Computed values

## monoclinic MgCd2Zn3O6 (Cm), Sn atom occupying a Cd lattice site (SnCd) (site 2 of 2), 1 out of 6
r2SCAN+SOC results
remark: doubtful: it includes the strain energy of another functional's geometry
substitution energy E_sub: 0.2 eV